The neutral V_{Sb} defect (next to 2 Fe and 8 Ti) in Fe1 Sb5 Ti10 (C2) (32-atom cell, from the pure elements) was studied in PBEsol, where its formation energy equals 3.1 eV.